DFT (PBE) gives LaCuNCl [R3m] (at 6 GPa) a change in volume of -8.023 %. PBE+D3(BJ) gives HfSnSe4 [P-3m1, no. 164] (at 3 GPa) a change in volume of -7.026 %.